Simulation summary

compound; system; theory; remark; result
cubic In2O3; fluorine incorporated on the oxygen sublattice next to zinc incorporated on the indium sublattice (F_O–Zn_In), global-minimum configuration found for each charge state; DFT-r2SCAN; not checked against measurements; "ΔV_rel (q = +1, EF = EV) -3.4 Å³; ΔV_rel (q = +1, EF = EC) 2.0 Å³"
decomposition of RhF3* to RhF2* + F* over Al/Rh-terminated RhAl(110) in the presence of preadsorbed atomic chlorine (3.0 atoms/nm²); surface cell area 1.01 nm²; harmonic transition-state theory on r2SCAN+rVV10//rev-vdW-DF2; "the same calculation in rev-vdW-DF2 missed its lab check on clean surfaces' barriers; the saddle has no imaginary mode on a rigid slab; the saddle is mainly another motion than the bond's breaking; further bonds break past the saddle"; "log10 of the forward rate constant in s⁻¹ at 200 °C 10.1; log10 of the forward rate constant in s⁻¹ at 300 °C 10.8; log10 of the forward rate constant in s⁻¹ at 400 °C 11.3; log10 of the reverse rate constant in s⁻¹ at 300 °C, per site at unit coverages 6.5"
Re_6 cluster on the clean GaN(10-10) surface; lowest-lying isomer found, unreacted with the support; DFT-PBEsol; "the same calculation in r2SCAN+rVV10 missed its lab check; a larger cell may hold a lower, longer shape; rests on an intact structure that is metastable against reacting with the surface; the flat form isn't level"; "Eb/n relative to isolated adatoms (positive = attractive) 2.25 eV; formation energy per metal atom (reference: bulk metal) 2.53 eV; mean adsorption energy per atom relative to free atoms (positive = exothermic) 6.25 eV; dissociation energy into adsorbed 4-atom and 2-atom clusters 4.23 eV; dissociation energy into adsorbed 3-atom and 3-atom clusters 5.05 eV"
wurtzite GaN with 8.33% Zn and 8.33% Ge on the cation sublattice; stress-free, single Ga40Zn4Ge4N48 special quasirandom structure, collective polarization reversal through the hexagonal-BN-like intermediate; DFT-PBEsol; not checked against measurements; "polarization switching barrier 431.2 meV per formula unit; energy offset of the reversed-polarization state from the starting state, without dopant migration 0.9 meV per formula unit; spontaneous polarization Ps (half the switched charge along c) 133.8 μC/cm²"